When ordered Ga<sub>0.5</sub>Al<sub>0.5</sub>N [R3m, No. 160] (R3m configuration, 25% heteroatomic pairs) is calculated with DFT-PBEsol, the energy relative to the R3m order with 38% unlike pairs is 0.445 meV/atom.